{"formula": "tantalum mononitride", "sg": "#194", "case": "keeping the MoN lattice", "xc": "PBEsol", "elastic stiffness constant C33 [GPa]": 1057, "elastic stiffness constant C44 [GPa]": 353.0}